1. Ca2NiRhGa intermetallic (space group Imm2): r2SCAN real permittivity ε′ at 633 nm -0.51, imaginary part of the dielectric constant at a wavelength of 633 nm 14